Simulation summary

We ran RPBE on rescaled rev-vdW-DF2 geometries on one Co_N substitutional defect at 2.1 Å depth under the TiN(100) surface (remark: the same calculation in rev-vdW-DF2 missed its lab check on pure metals; a lower state may have been missed; a lower magnetic state may have been missed) and found that its substitution energy (Co taken from ferromagnetic solid Co, N returned to gaseous NH3 minus 3/2 H2) is 4.22 eV.
When Pd in place of one Si atom 0.6 Å below the Si-terminated hexagonal MoSi2(10-11) surface is calculated with BEEF-vdW on rescaled rev-vdW-DF2 geometries (remark: the same calculation in rev-vdW-DF2 missed its lab check on pure metals), the substitution energy (Pd taken from solid Pd, Si returned to solid Si) is 0.27 eV and the segregation energy (from the like site 4.5 Å deep, negative if this site is favored) is -1.25 eV.
We ran RPBE on rescaled rev-vdW-DF2 geometries on substitutional Hf at the Al site 2.1 Å below the Al/Ru-terminated RuAl(110) surface (remark: the same calculation in rev-vdW-DF2 missed its lab check on pure metals) and found that its substitution energy (Hf taken from solid Hf, Al returned to solid Al) is -0.42 eV and its segregation energy (from the like site 4.2 Å deep, negative if this site is favored) is -0.08 eV.
We ran RPBE on rescaled rev-vdW-DF2 geometries on a single Pd-for-Si substitution 0.5 Å deep in the Si/Ti-terminated C54-TiSi2(131) slab (axes a < b < c) (remark: the same calculation in rev-vdW-DF2 missed its lab check on pure metals) and found that its substitution energy (Pd taken from solid Pd, Si returned to solid Si) is -0.22 eV and its segregation energy (from the like site 4.6 Å deep, negative if this site is favored) is -1.32 eV.